Computed values

intermetallic Sc8FeCu2 [C2/m] was studied in MACE-MPA-0 (machine-learned potential), where its formation energy equals -0.15 eV per atom.
Within rev-vdW-DF2, the palladium chromium sulfide PdCrS4 [P2/m] is found to have a formation energy of -0.48 eV per atom.
intermetallic MnFe6 [C2/m] was studied in DFT (PBEsol) (remark: not the ground state; doubtful), where its formation energy equals 0.04 eV per atom.
the hafnium nickel gallium nitride Hf4NiGaN2 [P-6m2] was studied in DFT (PBEsol), where its formation energy equals -1.16 eV per atom.
Within DFT-LDA, the vanadium niobium platinum sulfide VNb2Pt2S10 [P-3m1] (remark: doubtful: it includes the strain energy of another functional's geometry) is found to have a formation energy of -0.91 eV per atom.
Within r2SCAN meta-GGA, intermetallic Sc3Au2Hg [P4/mmm] is found to have a formation energy of -0.76 eV per atom.
ordered MoAs0.5P0.5 [Pmm2] was studied in rSCAN (remark: doubtful: it includes the strain energy of another functional's geometry), where its formation energy equals -0.50 eV per atom.
the titanium cobalt tin antimonide Ti8Co4SnSb3 [Cm] was studied in HSE06 hybrid DFT (remark: doubtful: it includes the strain energy of another functional's geometry), where its formation energy equals -0.27 eV per atom.